First-principles data

CrPt7 (space group Fm-3m) / mBEEF (remark: doubtful: it includes the strain energy of another functional's geometry) / E_form -0.18 eV/atom
GaAl2PAs2 (space group Immm, orthorhombic) / PET-OMAD-S (machine-learned potential) / E_form -0.20 eV/atom